DFT results

According to B3LYP, stannite Cu2HgSnSe4 (I-42m) has a calculated band gap of 0.6 eV. Experiment gives it a band gap of 0.17 eV (tetragonal).
According to DFT (PBE), TiIr3O8 (C2/m) (uniaxial [010] strain of +3.6%) has a calculated band gap of 0.0 eV.